- C₂₂H₂₆F₆N₆O₈PtS₂ [P1̄, #2]: r2SCAN+rVV10 nitrogen 2p occupation number per atom 3.8, centroid of the occupied N 2p PDOS (E_VBM = 0) -6.02 eV, hydrogen 1s occupation number per atom 0.6, centroid of the occupied H 1s PDOS (E_VBM = 0) -6.10 eV, platinum 5d occupation number per atom 8.4, centroid of the occupied Pt 5d PDOS (E_VBM = 0) -2.18 eV